- Cs2H2Hg3OI8 (P1): TPSSh calculated maximum gap around the Fermi energy 2.532 eV, calculated gap between the highest occupied and lowest unoccupied levels 2.532 eV
- SnSTe (No. 74): PBEsol atomic volume 27 Å^3/atom
- Ba-Zn-Al compound BaZn2Al5 (No. 71), (100)-oriented surface, film thickness 10.6 Å: PBEsol calculated band-gap energy 0.0 eV
- Ba-Sr-Ca compound Ba2Sr2Ca3 (No. 166): OFR2 D(E) averaged from about 0.4 eV below to about 0.4 eV above E_F 1.473 states/eV per atom
- Ru-Ni compound RuNi8 (No. 139): PBEsol (remark: without LO-TO splitting) top zone-centre optical mode 281 cm⁻¹
- Ga3Al2PSb4 (R3m), (11-20) surface, 8.5 Å film: AM05 ionisation energy 4.6 eV
- rubidium gold iodide Rb3AuI2 (No. 139): r²SCAN+D4 formation enthalpy -1.3 eV atom⁻¹
- tin germanide SnGe6 (No. 2), Ge_Sn^{0} center, 28-atom host supercell, Ge-rich regime: PBEsol energy of formation 0.1 eV
- Ti2IrAl3 (P63/mmc), Co substituting for Ir, 1 in 6: PBEsol substitution energy E_sub 1.1 eV
- Ag-Au-Sn compound AgAuSn (No. 216), (110)-oriented surface, film thickness 13.6 Å: rVV10 calculated band-gap energy 0.0 eV
- iridium lead germanide Ir4PbGe3 (No. 6): r2SCAN ρ_calc 14.37 g cm⁻³, mean nearest-neighbor separation 2.500 Å, lattice parameter a 5.614 Å, lattice constant b 3.727 Å, unit-cell edge length c 6.602 Å, conventional unit-cell parameter β 92.22 °
- YScRhNi (F-43m), neutral Sc-on-Rh antisite, 32-atom cell: PBEsol D(E) averaged from about 0.4 eV below to about 0.4 eV above E_F 0.706 states/eV per atom